Simulation summary

[MACE-MPA-0 (machine-learned potential)] Mn2Fe2N (space group Cmmm): softest optical mode frequency at q = 0 (negative if unstable) = 17.92 cm-1
[PET-OMAD-S (machine-learned potential)] GeSi2 (space group P3m1, no. 156), -1.6% (11-20) biaxial strain: softest optical mode frequency at q = 0 (negative if unstable) = 65.12 cm-1
[MACE-MPA-0 (machine-learned potential)] TaIr6GeSi (space group P-6, no. 174): softest optical mode frequency at q = 0 (negative if unstable) = 26.84 cm-1
[PBE] Al4Sb3As (space group P-43m, no. 215): softest optical mode frequency at q = 0 (negative if unstable) = 68.85 cm-1
[PET-OMat-S (machine-learned potential)] Au7Pt (space group Fm-3m, no. 225): softest optical mode frequency at q = 0 (negative if unstable) = 51.99 cm-1
[LDA] MoN (space group P63/mmc, no. 194), -1% (0001) biaxial strain: softest optical mode frequency at q = 0 (negative if unstable) = 121.2 cm-1
[MACE-MPA-0+D3(BJ) (machine-learned potential)] TiSc2SrO6 (space group Imm2, no. 44): softest optical mode frequency at q = 0 (negative if unstable) = 95.97 cm-1
[PET-OMat-S (machine-learned potential)] Ni4NaSb12 (space group Im-3, no. 204): softest optical mode frequency at q = 0 (negative if unstable) = 47.77 cm-1
[PET-OMat-S (machine-learned potential)] Al2Ga4P3As3 (space group Pm, no. 6): softest optical mode frequency at q = 0 (negative if unstable) = 61.65 cm-1
[PET-OMat-S (machine-learned potential)] PdCoRu2Si8 (space group P2/m, no. 10): softest optical mode frequency at q = 0 (negative if unstable) = 19.17 cm-1
[PBEsol] SnTiSr2O6 (space group I4/m, no. 87), -1.6% [100] uniaxial strain: softest optical mode frequency at q = 0 (negative if unstable) = -34.42 cm-1
[PBE] Sn3PbS4 (space group R-3m, no. 166): softest optical mode frequency at q = 0 (negative if unstable) = -46.53 cm-1
[PBE+D3(BJ)] α-Li2O: softest optical mode frequency at q = 0 (negative if unstable) = 479.4 cm-1
[PBE] HfSSe, 2D form, ε_biax = +1.6% in plane: softest optical mode frequency at q = 0 (negative if unstable) = 105.1 cm-1
[rigid-ion Morse (force field)] Cu2O (space group Pn-3m), +4.5% uniaxial strain along [110], other dimensions held: softest optical mode frequency at q = 0 (negative if unstable) = 50.35 cm-1
[PET-OMAD-S+D3(BJ) (machine-learned potential)] BaRbI3 (space group Pnma, no. 62): softest optical mode frequency at q = 0 (negative if unstable) = 17.73 cm-1
[MACE-MPA-0 (machine-learned potential)] SnCr3O8 (space group C2/m, no. 12): softest optical mode frequency at q = 0 (negative if unstable) = 116.9 cm-1
[PBE] Zn2HgSeTe2 (space group I-4m2, no. 119): softest optical mode frequency at q = 0 (negative if unstable) = 27.13 cm-1
[LDA] GeBi2Te4 (space group R-3m, no. 166), at a pressure of 8 GPa: softest optical mode frequency at q = 0 (negative if unstable) = 46.74 cm-1
[LDA] AlYO3 (space group R32, no. 155): softest optical mode frequency at q = 0 (negative if unstable) = 120.6 cm-1
[PBEsol] SnSiO4 (space group Cmmm): softest optical mode frequency at q = 0 (negative if unstable) = 135.0 cm-1, relative permittivity εr (electronic contribution, averaged over directions) = 4.080
[SevenNet-0 (machine-learned potential)] FeCdBaH6 (space group F-43m, no. 216): softest optical mode frequency at q = 0 (negative if unstable) = -460.6 cm-1
[PBEsol] ZnMgO2 (space group P3m1, no. 156), +3% (0001) biaxial strain: softest optical mode frequency at q = 0 (negative if unstable) = 146.5 cm-1, relative permittivity εr (electronic contribution, averaged over directions) = 3.902, mean long-wavelength refractive index = 1.976
[PBEsol] Cu7InO4 (space group C2/m, no. 12): softest optical mode frequency at q = 0 (negative if unstable) = 32.98 cm-1